Computed values

HSE06 run on monoclinic Ti6C3O2 in C2/m, (110)-oriented surface, d_slab = 8.7 Å (remark: doubtful: it includes the strain energy of another functional's geometry) finished: specific surface energy = 2.82 J m-2
HSE12s run on Ca2LaZn3 in P4/mmm, (110) surface, 10.2 Å film finished: electron work function = 2.97 eV
PBEsol run on In4P2AsSb in Amm2, S substituting for As (site 1 of 2), 25% S finished: calculated E_LUMO − E_HOMO = 0.000 eV
PBEsol+SOC run on EuAg5 in P6/mmm, K substituting for Eu, 1 in 6 finished: density of states within about 0.4 eV of the Fermi energy = 1.067 states/eV per atom, total spin magnetic moment of the cell = 35.58 Bohr magnetons, largest single-site spin moment (m_max) = 6.566 Bohr magnetons, maximum on-site orbital magnetic moment (absolute value) = 0.360 Bohr magnetons
r2SCAN run on tetragonal Ag4Ti in I4/m, (100)-oriented surface, d_slab = 9.6 Å finished: electron work function = 4.38 eV
N12 run on cubic PbY3C in Pm-3m finished: atomic volume = 22.9 A^3/atom
PBEsol run on hexagonal Mn3Ge in P6_3/mmc, In-on-Ge substitution, 1/6 substitution finished: density of states within about 0.4 eV of the Fermi energy = 1.266 states/eV per atom, spin polarisation near the Fermi level = 40.27 %, total spin magnetic moment of the cell = 25.63 Bohr magnetons, largest single-site spin moment (m_max) = 1.479 Bohr magnetons
HSE06 run on cubic LuPo in Fm-3m, (110)-oriented surface, d_slab = 6.5 Å (remark: doubtful: it includes the strain energy of another functional's geometry) finished: specific surface energy = 0.51 J m-2
HISS run on orthorhombic Sn2In3Ca3 in Cmcm, (010)-oriented surface, d_slab = 11.6 Å finished: density of states within about 0.2 eV of the Fermi energy = 0.317 states/eV per atom
r²SCAN+rVV10 run on hexagonal NiZr2P2 in P6_3/mmc, (11-20)-oriented surface, d_slab = 7.5 Å finished: electron work function = 3.97 eV
HSE06 run on triclinic RbSbS2 in P-1, Bi-on-S substitution (site 1 of 4), 1/16 substitution finished: lattice constant a = 6.744 Å, cell parameter along the b axis = 6.596 Å, cell length c = 12.45 Å, mean nearest-neighbor distance d_NN of the dopant site = 2.917 Å, volumetric strain based on volume per atom = 2.929 %
MS-PBEl run on orthorhombic Sn2Pt3 in Cmcm, In-on-Sn substitution (7-fold site), 1/12 substitution finished: density of states within about 0.4 eV of the Fermi energy = 0.396 states/eV per atom